Simulation summary

With optB88-vdW//r2SCAN+rVV10, we obtain for the reaction O-H* + MoO2(acac)2 → O-MoO2(acac)* + Hacac (MoO2(acac)2 = bis(acetylacetonato)dioxomolybdenum) at a full inhibitor layer of acetic acid (bound by AcOH + OH* → C2H3O2* + H2O; 5.4 per nm²) on amorphous Al2O3 with 7.2 OH per nm² (1.11 nm² cell) (remark: not checked against measurements; crowded by its periodic images; one patch of a glass that a learned potential made; the inhibitors move aside, over an unknown barrier; the reference layer relaxed to a lower form; the slab has a lower form) a reaction barrier from the adsorbed state of 2.62 eV.
Calculations on the reaction Ru(EtCp)2 → C14H17Ru* + H* (by C-H scission; Ru(EtCp)2 = bis(ethylcyclopentadienyl)ruthenium) at a full inhibitor layer of benzoic acid (bound by PhCOOH → C7H5O2* + ½ H2; 1.9 per nm²) on clean Ru(0001) (1.57 nm² slab cell, gas phase at 10 Pa) with transition-state theory on rev-vdW-DF2//r2SCAN+rVV10 (remark: not checked against measurements; assumes that the H is carried off; the inhibitors move aside, over an unknown barrier; with estimated vibrations) yield a log10 of the net turnover frequency in s⁻¹ at 150 °C, neglecting competing reactions of -9.3, a log10 of the net turnover frequency in s⁻¹ at 250 °C, neglecting competing reactions of -7.8 and a log10 of the net turnover frequency in s⁻¹ at 350 °C, neglecting competing reactions of -6.8.
With transition-state theory on r2SCAN+rVV10, we obtain for the reaction Mo(NtBu)2(NMe2)2 → Mo(NtBu)2(NMe2)* + NMe2* (Mo(NtBu)2(NMe2)2 = bis(tert-butylimido)bis(dimethylamido)molybdenum) at a full inhibitor layer of aniline (bound by aniline → C6H6N* + ½ H2; 2.7 per nm²), less one molecule per cell, on clean W(110) (1.48 nm² slab cell, gas phase at 10 Pa) (remark: not checked against measurements; an unconfirmed saddle; the product can fall back, so it assumes a further step that takes 1 s; with estimated vibrations) a log10 of the net turnover frequency in s⁻¹ at 150 °C, neglecting competing reactions of -3.8, a log10 of the net turnover frequency in s⁻¹ at 250 °C, neglecting competing reactions of -5.9 and a log10 of the net turnover frequency in s⁻¹ at 350 °C, neglecting competing reactions of -8.1.
With optB88-vdW//r2SCAN+rVV10, we obtain for the reaction Ru(CO)3(dmbd·H)* + H2 → RuH(CO)3(dmbd·H)* + H* (with that H on an atom that held the fragment) on TiN(111), with a full layer of O in the places of the next N, and H on one O in three, carrying the product of O-H* + Ru(dmbd)(CO)3 → O-Ru(CO)3(dmbd·H)* (0.93 nm² cell) (remark: not checked against measurements; includes a rearrangement of the surface) a reaction barrier from the adsorbed state of 0.29 eV.
With transition-state theory on r2SCAN+rVV10, we obtain for the reaction O-H* + Hf(NEtMe)4 → O-Hf(NEtMe)3* + HNEtMe (Hf(NEtMe)4 = tetrakis(ethylmethylamido)hafnium) on disordered RuO₂ layer on Ru(0001), with 3.8 OH per nm² (a model of ruthenium's native oxide) (1.57 nm² slab cell, gas phase at 10 Pa) (remark: this method missed its lab check on sticking probabilities; a lower path may exist; a lower, reacted state exists; a structure isn't fully relaxed; assumes that the by-product leaves before the product settles; includes a change of the surface's moments; includes a rearrangement of the surface; one patch of a glass that a learned potential made; with estimated vibrations) an activation energy of the reaction from the adsorbed state, from the local Arrhenius slope at 250 °C of 0.32 eV, a log10 of the forward prefactor in s⁻¹ at 250 °C, with the adsorbed state as the initial state of 12.7, a log10 of the forward rate constant from the adsorbed state (s⁻¹) at 250 °C of 9.6 and a log₁₀ of the forward reaction rate per surface site (s⁻¹) at 250 °C, back reaction ignored of 4.1.
With transition-state theory on rev-vdW-DF2//r2SCAN+rVV10, we obtain for (1-ethyl-1,4-cyclohexadiene)(ethylbenzene)ruthenium adsorbed on clean C54-TiSi₂(001) (1.57 nm² slab cell, gas phase at 10 Pa) (remark: not checked against measurements; the adsorbed molecule has a nearly broken bond; the slab has a lower form) a log10 θ_mol,eq (fractional, non-reactive) at 250 °C of 0.0.
Calculations on H2O adsorbed on a full inhibitor layer of 2,2,6,6-tetramethyl-3,5-heptanedione (enol) (bound by Hthd + OH* → C11H19O2* + H2O; 1.7 per nm²) on amorphous HfO₂ with 6.7 OH/nm² (1.19 nm² slab cell, gas phase at 10 Pa) with transition-state theory on r2SCAN+rVV10 (remark: this method missed its lab check on layers' densities and losses; one patch of a glass that a learned potential made) yield a log10 θ_mol,eq (fractional, non-reactive) at 250 °C of -2.0.
Calculations on the reaction Mo(NMe2)3* + H2 → MoH(NMe2)2* + HNMe2 on amorphous MoO3 with 4.1 OH per nm² (a model of molybdenum's native oxide), carrying the product of O-H* + Mo(NMe2)4 → O-Mo(NMe2)3* + HNMe2 (1.46 nm² cell) with HSE06-D3(BJ)//r2SCAN+rVV10 (remark: not checked against measurements; one patch of a glass that a learned potential made; the precursor's own reaction is doubtful) yield a reaction energy to the adsorbed products, relative to the separated reactants of -0.31 eV.
Calculations on the reaction [C8H18O3P]* + Mo(CO)6 → [C8H18O3P]Mo(CO)5* + CO at a full inhibitor layer of octylphosphonic acid (bound by OctPO3H2 → PC8H18O3* + ½ H2; 5.9 per nm²), less one molecule per cell, on bare Mo(110) (1.54 nm² cell, gas at 10 Pa) with transition-state theory on rev-vdW-DF2//r2SCAN+rVV10 (remark: not checked against measurements; from a constrained structure, not a true saddle; the final products' energy is unknown; the reference layer relaxed to a lower form; with estimated vibrations) yield a log10 of the net turnover frequency in s⁻¹ at 150 °C, neglecting competing reactions of -70.5, a log10 of the net turnover frequency in s⁻¹ at 250 °C, neglecting competing reactions of -57.7 and a log10 of the net turnover frequency in s⁻¹ at 350 °C, neglecting competing reactions of -49.0.
With transition-state theory on r2SCAN+rVV10, we obtain for (cyclopentadienyl)tris(dimethylamido)zirconium adsorbed on a full inhibitor layer of (dimethylamino)trimethylsilane (bound by SiMe3(NMe2) + H* → SiC3H9* + C2H7N; 2.8 per nm²), less one molecule per cell, on amorphous SiO₂ with 4.1 OH/nm² (1.45 nm² slab cell, gas phase at 10 Pa) (remark: not checked against measurements; one patch of a glass that a learned potential made; the slab has a lower form; with estimated vibrations) a log10 θ_mol,eq (fractional, non-reactive) at 250 °C of -8.8.
Calculations on tetrakis(dimethylamido)hafnium adsorbed on a full inhibitor layer of butanethiol (bound by BuSH → C4H9S* + H*; 4.4 per nm²) on clean (010) surface of orthorhombic NiSi (Pnma, b < a and b < c) (slab cell with a surface area of 1.13 nm²) with optB88-vdW//r2SCAN+rVV10 (remark: not checked against measurements; crowded by its periodic images; the slab has a lower form) yield an adsorption energy for molecular (undissociated) adsorption, negative if favorable of -1.04 eV.
Calculations on an inhibitor layer of aniline (bound by aniline → C6H6N* + ½ H2) on pristine cubic TaN(100), distorted (slab cell with a surface area of 1.54 nm²) with rev-vdW-DF2//r2SCAN+rVV10 (remark: r2SCAN+rVV10 missed its lab check on layers' densities and losses; its electronic state is in doubt) yield a saturation coverage, until sites run out or further molecules gain over 1.3 eV less than the first of 3.9 molecules per nm².
Calculations on the reaction [C6H5N]H* + Ru(EtCp)2 → [C6H5N]Ru(EtCp)* + EtCpH (Ru(EtCp)2 = bis(ethylcyclopentadienyl)ruthenium) at a full inhibitor layer of aniline (bound by aniline → C6H6N* + ½ H2; 3.0 per nm²), less one molecule per cell, on clean Rh(111) (slab cell with a surface area of 0.99 nm²) with r2SCAN+rVV10 (remark: not checked against measurements; r2SCAN+rVV10's magnetism here may be an artefact) yield a reaction energy to the adsorbed products, relative to the separated reactants of 1.11 eV.
Calculations on the reaction MoO2Cl2 → MoO2Cl* + Cl* at a full inhibitor layer of butanethiol (bound by BuSH + OH* → C4H9S* + H2O; 5.8 per nm²), less one molecule per cell, on hydroxylated hexagonal La2O3(0001), with 10.0 OH per nm² (1.20 nm² cell, gas at 10 Pa) with transition-state theory on HSE06-D3(BJ)//r2SCAN+rVV10 (remark: not checked against measurements; from a constrained structure, not a true saddle; the slab has a lower form; the surface has many forms, and lower ones may exist; the top may be a constrained point on the way into the layer; the top of the way in, as none of the reaction's own was located; with estimated vibrations) yield a log10 of the forward rate constant from the adsorbed state (s⁻¹) at 400 °C of 10.7.
Calculations on the reaction [C4H9S]* + Cu(hfac)2 → hfac* + [C4H9S]Cu(hfac)* (Cu(hfac)2 = bis(hexafluoroacetylacetonato)copper) at a full inhibitor layer of butanethiol (bound by BuSH → C4H9S* + ½ H2; 6.1 per nm²) on bare Cu(111) (1.48 nm² cell, gas at 10 Pa) with transition-state theory on rev-vdW-DF2//r2SCAN+rVV10 (remark: not checked against measurements; a higher saddle may lie on the way; a product has no bond to the surface, and might desorb; a surface atom is drawn up, over an unknown barrier; an inhibitor lifts off the surface, over an unknown barrier; from a constrained structure, not a true saddle; includes a rearrangement of the surface; the top may be a constrained point on the way into the layer; with estimated vibrations) yield a log10(k_rev/s⁻¹) at 250 °C of 2.3.
Calculations on the reaction Mo(CO)6 → Mo(CO)5* + CO* on bare WC(0001), ending in W (0.88 nm² cell) with optB88-vdW//r2SCAN+rVV10 (remark: not checked against measurements) yield a ΔE_rxn (separated reactants → adsorbed products, surface annealed) of -5.08 eV.
With transition-state theory on optB88-vdW//r2SCAN+rVV10, we obtain for HfCl4 adsorbed on a full inhibitor layer of butylphosphonic acid (bound by BuPO3H2 → PC4H10O3* + H*; 2.8 per nm²) on wurtzite CoO(0001) with 5.7 bridging OH per nm² (a model of native cobalt oxide) (slab cell with a surface area of 1.40 nm²) (remark: not checked against measurements; it binds more strongly between the inhibitors; this method nearly closes the oxide's gap; with estimated vibrations) an Arrhenius activation energy of molecular desorption at 250 °C of 1.67 eV, a log10 of the rate constant for non-dissociative desorption in s⁻¹ at 150 °C of -1.4, a log10 of the rate constant for non-dissociative desorption in s⁻¹ at 250 °C of 2.4 and a log10 of the rate constant for non-dissociative desorption in s⁻¹ at 350 °C of 5.0.
With transition-state theory on HSE06-D3(BJ)//r2SCAN+rVV10, we obtain for the reaction N-H* + HfCl4 → N-HfCl3* + HCl at a full inhibitor layer of (3-aminopropyl)triethoxysilane (bound by APTES → SiC9H22NO3* + H*; 1.7 per nm²), less one molecule per cell, on amorphous Si₃N₄ with 4.3×10¹⁴ cm⁻² NH₂ and 4.3×10¹⁴ cm⁻² NH (1.16 nm² slab cell, gas phase at 10 Pa) (remark: not checked against measurements; an unconfirmed saddle; its edge-sharing tetrahedra may be unusually reactive; one patch of a glass that a learned potential made; the separated products may be too high; the slab has a lower form; with estimated vibrations) a log10 of the net turnover frequency in s⁻¹ at 150 °C, neglecting competing reactions of 0.1, a log10 of the net turnover frequency in s⁻¹ at 250 °C, neglecting competing reactions of 3.2 and a log10 of the net turnover frequency in s⁻¹ at 350 °C, neglecting competing reactions of 4.1.
With transition-state theory on r2SCAN+rVV10, we obtain for the reaction [C4H10O3P]* + HfCl4 → Cl* + [C4H10O3P]HfCl3* at a full inhibitor layer of butylphosphonic acid (bound by BuPO3H2 → PC4H10O3* + ½ H2; 5.4 per nm²), less one molecule per cell, on clean Co(0001) (1.47 nm² slab cell, gas phase at 10 Pa) (remark: not checked against measurements; from a constrained structure, not a true saddle; the product can fall back, so it assumes a further step that takes 1 s; the top may be a constrained point on the way into the layer; with estimated vibrations) a log10 of the net turnover frequency in s⁻¹ at 150 °C, neglecting competing reactions of -2.6, a log10 of the net turnover frequency in s⁻¹ at 250 °C, neglecting competing reactions of -2.2 and a log10 of the net turnover frequency in s⁻¹ at 350 °C, neglecting competing reactions of -2.5.
Calculations on bis(ethylcyclopentadienyl)ruthenium adsorbed on a full inhibitor layer of aniline (bound by aniline → aniline*; 1.3 per nm²) on clean Ir(111) (slab cell with a surface area of 1.59 nm²) with optB88-vdW//r2SCAN+rVV10 (remark: not checked against measurements) yield an adsorption energy for molecular (undissociated) adsorption, negative if favorable of -1.38 eV.
Calculations on the reaction O-H* + TiCl4 → O-TiCl3* + HCl at a full inhibitor layer of acetylacetone (enol) (bound by Hacac + OH* → C5H7O2* + H2O; 2.0 per nm²), less one molecule per cell, on amorphous TiO₂ with 4.1 OH/nm² (slab cell with a surface area of 1.46 nm²) with HSE06-D3(BJ)//r2SCAN+rVV10 (remark: not checked against measurements; one patch of a glass that a learned potential made) yield a transition-state energy relative to the separated reactants of -0.63 eV, a reaction barrier from the adsorbed state of 0.58 eV, an increase in TS energy caused by the inhibitor, relative to the uninhibited surface, each at its best site of 0.66 eV, a reaction energy to the adsorbed products, relative to the separated reactants of -1.13 eV and an energy of the separated products relative to the separated reactants of -0.73 eV.
Calculations on tetrakis(dimethylamido)hafnium adsorbed on a full inhibitor layer of butanethiol (bound by BuSH → C4H9S* + H*; 3.6 per nm²) on bare CoSi2(111), ending in a Si-Co-Si trilayer (1.10 nm² cell, gas at 10 Pa) with transition-state theory on rev-vdW-DF2//r2SCAN+rVV10 (remark: not checked against measurements; with estimated vibrations) yield a log10 θ_mol,eq (fractional, non-reactive) at 250 °C of -9.0.